{"formula": "LiIn3P2Te2", "sg": "P-4m2, No. 115", "xc": "GGA-PBEsol", "CBM effective mass [m₀]": 0.09}
{"formula": "α-tin monosulfide", "sg": "Pnma, No. 62", "case": "(001) in-plane biaxial strain of -1.6%", "xc": "r²SCAN", "CBM effective mass [m₀]": 0.31, "measured": "unstrained SnS (orthorhombic, Pnma): electron mass = 0.45 m_e (density-of-states)"}
{"formula": "Ga2AlSb2As", "sg": "C222_1, No. 20", "xc": "r²SCAN", "CBM effective mass [m₀]": 0.06}
{"formula": "K2Se5 (potassium pentaselenide)", "sg": "C2/m, No. 12", "case": "external pressure of 2 GPa", "xc": "MGGAC", "CBM effective mass [m₀]": 0.46}